Calculated properties

We ran r2SCAN on r2SCAN+rVV10 geometries on a surface Zn atom (bonded to 3 O, and to S of the adsorbate; 0.1 Å above the adsorbate-free surface's top heavy atom; Zn-O 1.91 to 2.01 Å, Zn-adsorbate S 2.43 Å) beside reacted H2S (split into SH (on Zn) and H (on O)) on bare wurtzite ZnO(10-10) (coverage 0.75 per nm²) (remark: other products may be lower) and found that its net Bader charge of the zinc atom in the ground state is 1.21 e and its Bader charge of Zn with the core hole (hole charge included) is 1.75 e.